r2SCAN run on nitrogen substituting for oxygen in amorphous indium zinc oxide with In:Zn = 2:1, at an O site originally bonded to Zn at 1.87 Å, In at 2.04 Å, Zn at 2.05 Å, Fermi level at the conduction band minimum, against ½N2 and ½O2 (remark: a learned potential made the glass; not checked against measurements, and a related check on crystals missed; a single hole may be bound too weakly; one site in one model) finished: E_form, charge state 0 = 4.39 eV
ωB97M-V//ωB97X-D3(BJ) run on the gas-phase dissociation InClBr2⁻ → InClBr⁻ + Br (remark: not checked against measurements) finished: ΔE_diss(0 K) = 2.24 eV
dielectric-dependent range-separated hybrid r2SCAN run on a vacancy of Zr in free-standing monolayer 1T-ZrS2 (remark: one charge is never the lowest in HSE06 (negative U); such values missed their lab check) finished: acceptor ionization energy (0/-) = 2.28 eV, (0/-) charge transition level below the CBM = 0.58 eV, ε(0/-1) − E_vac = -5.22 eV, (-/2-) charge transition level above the VBM = 1.61 eV, (-/2-) charge transition level below the CBM = 1.25 eV, ε(-1/-2) − E_vac = -5.89 eV
r2SCAN+rVV10 run on amorphous SiO2 with a surface Si-CH3 density of 4.1 nm⁻², C atom (in C2H5; bonded to 3 H and C) of reacted AlEt3 (split into C4H10Al (on O) and C2H5 (on Si)), at a coverage of 0.69/nm² (remark: one small patch, and a learned potential made the glass; other products may be lower) finished: length of the C–H bond = 1.09 angstrom, carbon–carbon bond length = 1.53 angstrom, height above the topmost non-hydrogen atom of the adsorbate-free surface = 0.5 angstrom
LC-ωPBE-D3(BJ)/SMD//B3LYP-D4 run on aqueous cleavage of the Si-O bond of Si(OH)2-O in the ring Si(OH)2O(Si(OH)2O) (a cluster model of strained SiO2) by water (helped by H3PO4), plus 3 explicit H2O, etchant conc. 1 M, proceeding associatively (remark: this method missed its lab check) finished: ΔG of the reactant complex vs. separated reactants (25 °C) = 22.4 kJ mol⁻¹, Gibbs free energy of the first transition state (Si-O bond formation) relative to the separated reactants at 25 °C = 31.3 kJ mol⁻¹, relative Gibbs energy of intermediate 1 (adduct, 25 °C, separated reactants = 0) = 8.1 kJ mol⁻¹, free energy of intermediate 2 (an adduct) with respect to the isolated reactants at 25 °C = 19.4 kJ mol⁻¹, G(product complex) − G(separated reactants) at 25 °C = -69.6 kJ mol⁻¹
rev-vdW-DF2//r2SCAN+rVV10 run on bare AlN(10-10), etch step *NH + HBr(g) → Br (on 1 Al) + *NH-H (HBr splitting its H-Br bond; once the site has reacted with 1 HBr), 0.93 nm² cell (remark: not checked against measurements) finished: adsorption energy E_ads before reaction (negative = exothermic) = -0.66 eV, ΔE (separated reactants → product) = -2.11 eV
r2SCAN+rVV10 run on Ag ad-cluster of 3 atoms on Cu(111), most stable flat-lying geometry finished: smallest Ag-Ag separation within the cluster = 2.81 angstrom, distance to the nearest surface Cu atom = 2.53 angstrom, total Bader charge of the cluster = 0.01 e, m_s of the cluster (Hirshfeld, net) = 0.0 μB, cluster–substrate binding energy excluding the relaxation of the detached cluster (positive = bound) = 5.76 eV
transition-state theory on optB88-vdW//r2SCAN+rVV10 run on NH2/NH-terminated amorphous Si3N4 (4.3 NH2/nm², 4.3 NH/nm²), reaction N-H* + Ru(tmm)(CO)3 → N-Ru(CO)3(tmm·H)* (Ru(tmm)(CO)3 = tricarbonyl(trimethylenemethane)ruthenium) at a full inhibitor layer of trichloro(propyl)silane (bound by Si(nPr)Cl3 + H* → SiC3H7Cl2* + HCl; 2.6 per nm²), less one molecule per cell,, 1.16 nm² supercell, gas pressure 10 Pa (remark: not checked against measurements; from a constrained structure, not a true saddle; its edge-sharing tetrahedra may be unusually reactive; one patch of a glass that a learned potential made; the product can fall back, so it assumes a further step that takes 1 s; the slab has a lower form; the true top may be higher; with estimated vibrations) finished: log10(r_net / s⁻¹) per site at 150 °C, competing reactions neglected = -20.8, log10(r_net / s⁻¹) per site at 250 °C, competing reactions neglected = -19.4, log10(r_net / s⁻¹) per site at 350 °C, competing reactions neglected = -18.5
r2SCAN with HSE06 band edges run on tetragonal ZrO2, B-for-Zr substitution (BZr) (remark: the host's gap may be too narrow; the carriers probably lie mostly on the host's atoms; this method missed its lab check) finished: (3+/-) charge transition level above the VBM = 1.62 eV, (3+/-) charge transition level below the CBM = 4.09 eV
ωB97M-V//ωB97X-D3(BJ) run on TeOCl⁺ → O⁺ + TeCl in the gas phase (remark: not checked against measurements) finished: ΔE_diss(0 K) = 8.04 eV
r2SCAN run on SiC (F-43m), 1/2[1-10](111) slip, shuffle-type slip plane (remark: not checked against measurements) finished: unstable stacking-fault energy, relaxed only along the normal = 4159 mJ/m², u_max/u_slip on the γ-line, with relaxation only perpendicular to the slip plane = 0.5, maximum restoring stress, relaxation along the plane normal only = 44.07 GPa
r2SCAN on r2SCAN+rVV10 geometries run on organosilicate glass (SiCOH) with CH2 as a quarter of its bridges (modelled as Si32C16O48H32), one CO2 molecule (remark: not checked against measurements; the glass is a bond-switching model; in some cells a lower path may be missing) finished: activation energy for permeation, from the gas phase to the top of the easiest path through the glass (median of 5 cells) = 0.68 eV, median diffusion activation energy E_D (5 cells, maximum along the most favourable pathway through the glass, measured from the most stable site) = 0.84 eV
r2SCAN+rVV10//rev-vdW-DF2 run on atomic O adsorbed on Al-terminated RuAl(100) precovered with 16.7 O per nm², in-plane cell area 1.07 nm² (remark: the same calculation in rev-vdW-DF2 missed its lab check on clean surfaces; the surface itself rearranges; the layer rearranges into a lower form than its reference; the layer has a lower arrangement that the search missed) finished: formation energy with H2O(g) and H2(g) as reference states = -3.23 eV, shift in adsorption energy vs. the clean surface (positive if weaker) = -2.28 eV
r2SCAN+rVV10 run on monoclinic ZrO2 of space group P21/c with a cation-site Ge fraction of 6.25%, dopants filling adjacent cation planes in sequence normal to the polar phase's b axis, no applied stress or strain, modeled with a Zr30Ge2O64 cell finished: mean BEC of Ge = 4.37 e, mean BEC of Zr = 5.28 e, mean BEC of O = -2.61 e
r2SCAN-D4//ωB97X-D3(BJ) run on gaseous AgBr, name: silver monobromide (remark: not checked against measurements) finished: vertical electron affinity (VEA) = 1.59 eV, electron affinity (adiabatic) = 1.68 eV, anion vertical electron detachment energy (VEDE) = 1.79 eV
transition-state theory on r2SCAN+rVV10 run on clean Ru(0001), reaction [C6H17N2Si]* + Ta(NMe2)5 → NMe2* + [C6H17N2Si]Ta(NMe2)4* (Ta(NMe2)5 = pentakis(dimethylamido)tantalum) at a full inhibitor layer of bis(dimethylamino)dimethylsilane (bound by SiMe2(NMe2)2 → SiC6H17N2* + ½ H2; 1.9 per nm²), less one molecule per cell,, 1.57 nm² supercell, gas pressure 10 Pa (remark: not checked against measurements; a structure isn't fully relaxed; from a constrained structure, not a true saddle; the final products' energy is unknown; with estimated vibrations) finished: log10(r_net / s⁻¹) per site at 150 °C, competing reactions neglected = -29.5, log10(r_net / s⁻¹) per site at 250 °C, competing reactions neglected = -25.1, log10(r_net / s⁻¹) per site at 350 °C, competing reactions neglected = -22.2
r2SCAN run on P at the Σ5 (001) twist grain boundary in fcc Rh, interstitial, 2.77 solute atoms per nm² (remark: the solute changed the boundary's structure) finished: nearest-neighbour P–Rh spacing (minimum) = 2.31 angstrom, QTAIM (Bader) atomic charge of the P solute = 0.15 e, GB expansion along the plane normal, referenced to the clean GB = 0.21 angstrom
HSE06 + Boltzmann transport with a constant mean free path run on TiAs (P63/mmc), structure optimized with r2SCAN (remark: the same calculation in r2SCAN missed its lab check) finished: apparent carrier concentration from the magnitude of the mean Hall coefficient at 295 K = 2.28 ×10²² cm⁻³, μ_H(295 K) per nm of mean free path = 1.07 cm² V⁻¹ s⁻¹
LAK on r2SCAN geometries run on amorphous indium gallium oxide with an atomic In:Ga ratio of 1:5, O atom (neighbours Ga at 1.88 Å (which has 4 O), Ga at 1.90 Å (4 O), Ga at 2.01 Å (4 O); 2.87 Å from the defect) at an O vacancy (charge +1; the missing O was bonded to 3 Ga; nearest metals Ga at 1.7 Å, Ga at 1.9 Å, Ga at 2.2 Å, Ga at 3.4 Å and Ga at 3.5 Å) (remark: not checked against measurements; a learned potential made the glass; this form is never the stable one in HSE06) finished: ¹⁷O a_iso = -96.0 MHz, oxygen-17 principal hyperfine parameter A of smallest magnitude = -82.0 MHz, intermediate-magnitude principal component of the oxygen-17 hyperfine interaction = -82.0 MHz, largest-magnitude principal value of the ¹⁷O hyperfine tensor = -125 MHz
r2SCAN+rVV10 run on H-passivated Si(001)-(2×1) with −1.5% biaxial in-plane strain, reaction SiH4(g) + H* → SiH3* + H2(g) (exchange with a surface group; the molecule's Si atom gives one of its own H atoms to the leaving group, and takes the surface's) at a surface Si atom, A = 2.29 nm² per surface cell (remark: not checked against measurements) finished: E_ads before reaction (negative = bound) = -0.18 eV, reaction energy from separated reactants to separated products = -0.16 eV, reaction energy excluding product desorption (separated reactants to adsorbed products) = -0.19 eV, desorption energy of the volatile product = 0.03 eV
transition-state theory on r2SCAN+rVV10 run on clean Mo(110), bis(cyclopentadienyl)dihydridomolybdenum adsorbed on a full inhibitor layer of acetylacetone (enol) (bound by Hacac → C5H7O2* + ½ H2; 3.3 per nm²), A = 1.54 nm² per cell (remark: not checked against measurements; with estimated vibrations) finished: Arrhenius E_a for molecular desorption at 250 °C = 0.49 eV, log10 of the prefactor of molecular desorption in s⁻¹ at 250 °C = 17.0, log10(k_des/s⁻¹) for molecular desorption at 150 °C = 11.1, log10(k_des/s⁻¹) for molecular desorption at 250 °C = 12.3, log10(k_des/s⁻¹) for molecular desorption at 350 °C = 13.0
DD-r2SCAN run on monoclinic HfO2, C at an interstitial site (C_i), net magnetization 1 μB (q = +3), 0 μB (q = +2), metastable geometry for q = +3 (remark: one charge is never the lowest (negative U)) finished: mass-weighted lattice relaxation ΔQ between the +3 and +2 charge states = 3.03 amu^½ Å, max. atomic displacement, +3/+2 = 0.19 angstrom
r2SCAN+rVV10 run on clean W(110), (cyclopentadienyl)tris(dimethylamido)hafnium adsorbed on a full inhibitor layer of ethanol (bound by EtOH → C2H5O* + ½ H2; 6.7 per nm²), A = 1.48 nm² per cell finished: minimum Hf(molecule)–H(inhibitor) distance = 3.42 angstrom, elevation of the precursor's Hf above the highest non-hydrogen atom of the undisturbed layer = 3.4 angstrom, net Bader charge of the adsorbed molecule = 0.01 e
r2SCAN+SOC run on Ir2Si (Pnma), geometry optimized at the r²SCAN level, axis convention b < a < c finished: ρλ along the a axis at constant λ = 17.5 ×10⁻¹⁶ Ω m², (ρ₀λ)_b, constant mean free path = 15.6 ×10⁻¹⁶ Ω m², ρ₀λ product along c (constant mean free path approximation) = 30.8 ×10⁻¹⁶ Ω m², ratio λ/⟨σ⟩ of mean free path to direction-averaged conductivity (constant λ) = 19.5 ×10⁻¹⁶ Ω m²
PBEsol run on V5Si3 (I4/mcm), r2SCAN structure finished: ρλ along the a axis at constant λ = 23.3 ×10⁻¹⁶ Ω m², ρ₀λ product along c (constant mean free path approximation) = 26.5 ×10⁻¹⁶ Ω m², ratio λ/⟨σ⟩ of mean free path to direction-averaged conductivity (constant λ) = 24.3 ×10⁻¹⁶ Ω m²
r2SCAN-D4//ωB97X-D3(BJ) run on appearance of F⁺ from gaseous C5F10O under electron impact (co-products: CF3C(O)C(CF3)2 + 2 e⁻), parent molecule: perfluoro(3-methyl-2-butanone) finished: minimum energy thermochemically required for the reaction at 0 K = 21.74 eV
r2SCAN run on reduced-density amorphous InGaZnO4 (ρ = 4.75 g cm⁻³), In atom (bonded to 5 O at 2.05 to 2.27 Å), non-defective cell, melt-quench realization 1 (remark: such values missed their lab check, which had only other elements; a learned potential made the glass) finished: ¹¹⁵In quadrupole coupling C_Q (eQV_zz/h) = 207 MHz, electric-field-gradient (EFG) asymmetry η = 0.73
r2SCAN+rVV10 run on hydrogenated amorphous silicon carbonitride (SiCN:H) with 21% H (modelled as Si46N32C26H28), reaction Si-H + HF → Si-F + H2 of one molecule with one Si-H bond, at one 1.47 Å bond picked for a low transition state, with the attacked Si bonded to 1 H, 2 N and 1 C, and the leaving H to 1 Si (remark: the glass is a bond-switching model; other bonds change too; this glass's gap and easiest reactions may be those of defects; the highest of 3 saddles; the H passes by way of another atom; a higher saddle may lie on the way) finished: ΔZPE‡ relative to the separated gas molecule and glass host = -0.02 eV
PBE0-D3(BJ)/SMD//B3LYP-D4 with no outer waters run on aqueous conversion of [Ti(C3H2O4)(OH)3(H2O)]⁻ (distorted octahedral, singlet, ligand bound by 2 carboxyl O) to [Ti(C3H2O4)(OH)3]⁻ (trigonal bipyramidal, singlet, ligand bound by 2 carboxyl O), balanced by liquid water; ligand, in any protonation state: malonate (remark: not checked against measurements) finished: Gibbs energy change under standard-state conditions at 25 °C = -3.4 kJ mol⁻¹
a collision-limit estimate on CCSD(T)//PBE0-D3(BJ) run on gas-phase reaction SnH3(NMe2) → SnH2(NMe2) + H (remark: not checked against measurements) finished: maximum possible log10 k∞ at 200 °C, k∞ in s⁻¹ = -16.5, maximum possible log10 k∞ at 300 °C, k∞ in s⁻¹ = -10.7, maximum possible log10 k∞ at 400 °C, k∞ in s⁻¹ = -6.6
LAK on r2SCAN geometries run on amorphous InGaZnO_x (In/Ga/Zn molar ratio 1/1/4), Zn atom (neighbours O at 1.97, 2.01, 2.03 and 2.12 Å; nearest metal Zn at 2.90 Å; 2.29 Å from the defect) at an O vacancy (charge +1; the missing O was bonded to 2 In and 2 Zn; nearest metals In at 1.7 Å, Zn at 2.0 Å, Zn at 2.3 Å, Ga at 3.0 Å and In at 3.1 Å) (remark: a learned potential made the glass; this form is never the stable one in HSE06) finished: s-orbital spin population in the atom's PAW sphere = 0.007 electrons, p-projected spin density integrated over the atomic PAW sphere = 0.007 electrons, spin-up minus spin-down d occupation in the atom's PAW sphere = 0.009 electrons
ωB97M-V//r2SCAN+rVV10 run on amorphous Al2O3 with 7.2 OH per nm², carrying the product of Mo(cht)(CO)3 → Mo(cht)(CO)2* + CO, reaction Mo(cht)(CO)2* + H2 → MoH(CO)2(cht·H)*, A = 1.11 nm² per cell (remark: not checked against measurements; one patch of a glass that a learned potential made; the slab has a lower form) finished: reaction energy with the products still adsorbed, referenced to the separated reactants = 0.57 eV